## amorphous Ga-Zn oxide (Ga:Zn = 5:1), nearest metal to an H on metal at an O vacancy holding one H (charge -1; with two electrons trapped on metals)
LAK ΔSCF on r2SCAN geometries results
remark: not checked against measurements; a learned potential made the glass; without the cell's charged background, about 0.2 eV higher per unit of positive charge
mean Zn 2p core-level binding-energy shift over 4 Zn sites (relative to the Zn mean in the defect-free film): 0.08 eV
Zn 2p binding energy minus its mean value in the defect-free film (minimum over 4 Zn sites): -0.26 eV
Zn 2p core-level shift (CLS) from the mean Zn 2p BE of the defect-free film, maximum across the 4 sites that are Zn: 0.23 eV

## amorphous Ga-Zn-O with Ga:Zn = 1:2, Zn atom (neighbours O at 1.89, 1.92, 2.01 and 2.04 Å; nearest metal Zn at 3.01 Å; 2.33 Å from the defect) at interstitial H (charge +1; as a hydroxyl; nearest metals Zn at 2.3 Å, Zn at 2.4 Å, Ga at 2.5 Å, Zn at 2.5 Å and Zn at 2.5 Å)
r2SCAN ΔSCF results
remark: not checked against measurements; a learned potential made the glass; without the cell's charged background, about 0.2 eV higher per unit of positive charge
Zn 2p core-level shift (CLS) from the mean Zn binding energy in the pristine film: 0.24 eV

## amorphous In-Zn-O with In:Zn = 1:3, Zn atom (neighbours O at 1.94, 1.96 and 1.97 Å; H at 1.69 Å; nearest metal Zn at 2.66 Å; 1.69 Å from the defect) at an O vacancy holding two H (charge 0; as two H on metals; the missing O was bonded to 1 In and 3 Zn; nearest metals In at 2.0 Å, Zn at 2.1 Å, Zn at 2.1 Å, Zn at 2.3 Å and In at 3.3 Å)
r2SCAN ΔSCF results
remark: not checked against measurements; a learned potential made the glass
Zn 2p core-level shift (CLS) from the mean Zn binding energy in the pristine film: -0.27 eV

## amorphous In-Zn oxide (In:Zn = 5:1), Zn atom (neighbours O at 1.89, 1.98 and 2.02 Å; H at 1.69 Å; nearest metal In at 2.88 Å; 1.69 Å from the defect) at interstitial H (charge -1; as H on metal; nearest metals Zn at 1.7 Å, In at 2.0 Å, Zn at 2.5 Å, Zn at 3.2 Å and In at 3.3 Å)
LAK ΔSCF on r2SCAN geometries results
remark: not checked against measurements; a learned potential made the glass; usually not the lowest form at this charge; without the cell's charged background, about 0.2 eV higher per unit of positive charge
Zn 2p core-level shift (CLS) from the mean Zn binding energy in the pristine film: -0.28 eV

## amorphous In-Zn-O with In:Zn = 1:2, Zn atom (neighbours O at 1.94, 1.99 and 2.01 Å; H at 1.68 Å; nearest metal Zn at 2.94 Å; 1.68 Å from the defect) at an O vacancy holding two H (charge +2; as one H on metal and a hydroxyl; the missing O was bonded to 2 In and 2 Zn; nearest metals Zn at 1.9 Å, In at 2.4 Å, Zn at 2.7 Å, In at 2.7 Å and Zn at 3.1 Å)
LAK ΔSCF on r2SCAN geometries results
remark: not checked against measurements; a learned potential made the glass; without the cell's charged background, about 0.2 eV higher per unit of positive charge
Zn 2p core-level shift (CLS) from the mean Zn binding energy in the pristine film: 0.41 eV

## amorphous phase of In-Ga-Zn-O with 2:1:3 cation stoichiometry, Zn atom (neighbours O at 1.95, 2.01 and 2.02 Å; H at 1.68 Å; nearest metal Zn at 2.67 Å; 1.68 Å from the defect) at interstitial H (charge -1; as H on metal; nearest metals Zn at 1.7 Å, Zn at 1.9 Å, Zn at 2.5 Å, Zn at 2.8 Å and Zn at 3.1 Å)
r2SCAN ΔSCF results
remark: not checked against measurements; a learned potential made the glass; usually not the lowest form at this charge; includes a lasting rearrangement of the glass; without the cell's charged background, about 0.2 eV higher per unit of positive charge
Zn 2p core-level shift (CLS) from the mean Zn binding energy in the pristine film: 0.06 eV

## amorphous Al2O3 on amorphous InGaZn4O7, Zn atom (bonded to 4 O at 1.90 to 2.03 Å; 2.9 Å from the defect's centre; 5.3 Å into the amorphous InGaZn4O7 from the other interface) at interstitial H (charge +1; 6.9 Å into the amorphous InGaZn4O7 from the interface) in a stack
r2SCAN ΔSCF on HSE06 geometries results
remark: atoms' shifts narrowly missed their lab check; one small model of the interface; atoms move off their sites
Zn 2p BE shift (reference: mean peak position inside the amorphous InGaZn₄O₇, defect absent): 0.58 eV

## amorphous phase of In-Ga-Zn-O with 4:1:1 cation stoichiometry, Zn atom (with a share of the trapped electrons; neighbours O at 1.90, 2.03 and 2.15 Å; nearest metal Ga at 2.41 Å; 1.73 Å from the defect) at an O vacancy (charge 0; the missing O was bonded to 2 In, 1 Ga and 1 Zn; nearest metals Zn at 1.7 Å, Ga at 2.0 Å, In at 2.4 Å, In at 2.6 Å and Ga at 3.2 Å)
HSE06 ΔSCF on r2SCAN geometries results
remark: not checked against measurements; a learned potential made the glass
Zn 2p core-level shift (CLS) from the mean Zn binding energy in the pristine film: 0.25 eV